Computed values

Q: What does r2SCAN+rVV10 give for rubidium protactinium plutonium sulfide (Rb₄Pa₃PuS₁₂) (Im3̄m, No. 229)?
A: The largest magnetic moment from the spin density integrated over an atomic sphere is 3.47 Bohr magnetons.

Q: What does r2SCAN with spin–orbit coupling give for Hg₃O₂(SO₄) (P3₁, No. 144)?
A: The SOC-induced valence-band spin splitting is 9 meV, the valence-band spin-splitting coefficient α is 0.14 eV Å and the conduction-band spin splitting Δc is 0.00 meV.

Task: estimate the r2SCAN result for strontium gold aluminum silicide (Sr₂AuAl₆Si₄) (R3̄m, No. 166).
Answer: NN Al–Si separation 2.52 angstrom, NN Au–Al separation 2.58 angstrom and NN Sr–Si separation 3.18 angstrom

Q: What does r2SCAN give for Sr2IrPt3Ga4 (P-4m2)?
A: The G is 38.1 GPa, the Young modulus is 103 GPa, the Poisson's coefficient ν is 0.35, the density is 10.5 g/cm^3, the modulus of hydrostatic compression is 112 GPa and the elastic anisotropy (universal index) is 0.16.

Q: What does r2SCAN with spin–orbit coupling give for rubidium sodium thallium iodide (RbNa₂TlI₄) (P2/m, No. 10)?
A: The SOC-induced valence-band spin splitting is 0.00 meV, the valence-band spin-splitting coefficient α is 0.00 eV Å, the conduction-band spin splitting Δc is 0.00 meV and the conduction-band spin-splitting coefficient α is 0.00 eV Å.

Task: estimate the r2SCAN+U result for rubidium iron osmium oxide (RbFeOsO₆) (P312, No. 149).
Answer: rubidium 4p occupation number per atom 6.0, normalized first moment of the occupied Rb 4p projected density of states about the VBM -8.63 eV, iron 3d occupation number per atom 5.6, normalized first moment of the occupied Fe 3d projected density of states about the VBM -5.58 eV, osmium 5d occupation number per atom 4.6 and normalized first moment of the occupied Os 5d projected density of states about the VBM -6.08 eV

Task: estimate the r2SCAN result for barium titanium oxide (Ba₂TiO₄) (I4/mmm, No. 139).
Answer: average Bader volume of Ba 23.0 Å3, average Bader volume of Ti 6.9 Å3 and average Bader volume of O 13.6 Å3

Task: estimate the HSE06 result for CsB₉H₁₄ (P1̄, No. 2).
Answer: theoretical electronic band gap 4.73 eV

Task: estimate the r2SCAN result for copper tin germanide (Cu₆SnGe) (P6̄m2, No. 187).
Answer: bare Drude plasma energy 6.96 eV, unscreened plasma energy (minimum over polarisation directions) 6.81 eV, lowest plasmon energy ħω_pl 15.02 eV, −ε1/ε2 at 633 nm 0.40, solar absorptivity of the opaque material 29 % and visible light transmission (VLT) through a 10 nm film 23 %

Task: estimate the r2SCAN+rVV10 result for NiPS (Pbcn, No. 60).
Answer: single-crystal elastic constant C44 118 GPa, single-crystal elastic constant C55 15.9 GPa and single-crystal elastic constant C66 23.0 GPa

Q: What does r2SCAN+rVV10 give for rubidium niobium sulfide (Rb₃Nb₂S₁₁) (P2₁/c, No. 14)?
A: The average Rb Bader charge is 0.85 e, the average Nb Bader charge is 1.94 e and the average S Bader charge is -0.58 e.

Task: estimate the r2SCAN result for strontium indium hafnium oxide (Sr₂InHfO₆) (P2₁/c, No. 14).
Answer: d(log moment)/d(log volume) 0.21 and modulus of hydrostatic compression 137 GPa